1. atomic N adsorbed on Al-terminated γ-TiAl(110), slab cell with a surface area of 1.37 nm²: rev-vdW-DF2 (remark: lies above a mixture of thinner and denser layers in rev-vdW-DF2) work function (4.4 per nm²) 4.11 eV
2. one nickel atom on a free-standing graphene sheet with a 21.8° tilt boundary of 5- and 7-membered carbon rings, as-landed position, N_sheet = 96 with PBC: r2SCAN+rVV10 work function (on the atom's side) 4.17 eV
3. Ru (space group P63/mmc, hexagonal), freestanding (0001) thin film (t = 1.07 nm), 5 atomic planes, ordered array of 7.9 N adatoms per nm² on the upper surface: RPBE on rescaled r2SCAN geometries (remark: this method missed its lab check on elements' work functions) work function (mean of the top and bottom faces) 5.27 eV
4. hydrogen-modified NiSi(010) (initially bare, 0.9 adsorbed H/nm², Pnma indexing with b as the smallest lattice constant), 1.13 nm² slab cell: RPBE//r2SCAN+rVV10 (remark: the starting surface has a lower form) work function 4.57 eV, change in work function from the unmodified surface 0.02 eV
5. Cu (space group Fm-3m, cubic), freestanding (111) thin film (t = 0.21 nm), 1-atomic-layer slab: PBEsol on rescaled r2SCAN geometries (remark: this method missed its lab check on elements' work functions) work function 4.98 eV
6. Al adatom overlayer on Ni(111), slab cell with a surface area of 0.85 nm²: rev-vdW-DF2 (remark: lies above a mixture of thinner and denser layers in rev-vdW-DF2) work function (4.7 per nm²) 4.58 eV, mean Bader charge per adsorbate (4.7 per nm²) 0.89 e, work function (7.1 per nm²) 4.56 eV, mean Bader charge per adsorbate (7.1 per nm²) 0.79 e
7. Ir (space group Fm-3m, cubic), freestanding (100) thin film (t = 0.77 nm), 4 atomic planes, ordered array of 6.7 H adatoms per nm² on the upper surface: RPBE on rescaled r2SCAN geometries (remark: this method missed its lab check on elements' work functions) work function (mean of the top and bottom faces) 5.43 eV
8. adlayer of Cp on Al/Ni-terminated NiAl(110), slab cell with a surface area of 1.64 nm²: rev-vdW-DF2 (remark: at best metastable in rev-vdW-DF2) work function (4.9 per nm²) 4.29 eV, mean Bader charge per adsorbate (4.9 per nm²) -0.65 e
9. pseudomorphic Pd on Fe(100), 1 monolayer: r2SCAN+rVV10 work function 4.65 eV, shortest distance from the first layer to substrate Fe 2.55 Å, Bader charge per atom of the first layer -0.41 e, magnitude of the top layer's Hirshfeld spin moment per atom 0.39 μB, top layer's d-band centre relative to the Fermi level -2.49 eV
10. pseudomorphic Mo film on Au(110), 1 ML coverage: r2SCAN+rVV10 work function 4.21 eV, shortest distance from the first layer to substrate Au 2.76 Å, Bader charge per atom of the first layer 0.67 e, magnitude of the top layer's Hirshfeld spin moment per atom 2.39 μB, top layer's d-band centre relative to the Fermi level -0.24 eV
11. SiTi (space group Pnma, orthorhombic), free-standing [010] NW (diameter 0.56 nm), 6-atom Ti3Si3 repeat unit: PBEsol on rescaled r2SCAN geometries (remark: this method missed its lab check on elements' work functions) work function 4.00 eV
12. CoSi2 (space group Fm-3m, cubic), free-standing [110] NW (diameter 1.32 nm), 41-atom Co14Si27 repeat unit: PBEsol on rescaled r2SCAN geometries (remark: this method missed its lab check on elements' work functions) work function 4.65 eV
13. one Y atom on free-standing pristine monolayer 1H-NbS2, where it lands, in a periodic sheet of 48 atoms: rev-vdW-DF2 work function (on the atom's side) 4.67 eV
14. an adlayer of C6H6 on Mo/Si-terminated tetragonal MoSi2(110), 1.25 nm² cell: rev-vdW-DF2 work function (0.8 per nm²) 4.06 eV, mean Bader charge per adsorbate (0.8 per nm²) -0.05 e, work function (1.6 per nm²) 3.84 eV, mean Bader charge per adsorbate (1.6 per nm²) -0.07 e, work function (2.4 per nm²) 3.72 eV, mean Bader charge per adsorbate (2.4 per nm²) -0.08 e
15. Nb (space group Im-3m, cubic), free-standing [110] NW (diameter 1.09 nm), 24 atoms per unit cell: DFT-r2SCAN (remark: this method missed its lab check on elements' work functions; magnetic here, unlike the bulk, perhaps spuriously) work function 3.58 eV
16. pseudomorphic Zr film on W(100), 3-ML overlayer: r2SCAN+rVV10 (remark: the slab's magnetism may be an artefact) work function 4.08 eV, shortest distance from the first layer to substrate W 2.91 Å, Bader charge per atom of the first layer 0.78 e, magnitude of the top layer's Hirshfeld spin moment per atom 0.58 μB, top layer's d-band centre relative to the Fermi level 1.46 eV